The (N_O–Cl_O) defect complex in monoclinic ZrO2 [P21/c] was studied in PBE0 (remark: Cl_O–N_O(+6) may not be converged), where its binding energy of the complex (positive means attraction) for Cl_O (q = +1) + N_O (q = +5) → (Cl_O-N_O) (q = +6) equals 0.04 eV.
A V_Sb center in chalcopyrite GaSb0.5As0.5 (at the allowed chemical potentials that minimize its formation energy) was studied in r²SCAN+rVV10 with HSE06 band edges, where its defect formation energy at the valence band maximum (q = +3) equals 2.88 eV, its defect formation energy at the valence band maximum (q = +2) equals 2.92 eV, its defect formation energy at the valence band maximum (q = +1) equals 2.38 eV, its defect formation energy at the valence band maximum (q = 0) equals 3.01 eV, its defect formation energy at the valence band maximum (q = -1) equals 3.22 eV and its defect formation energy at the valence band maximum (q = -2) equals 3.68 eV.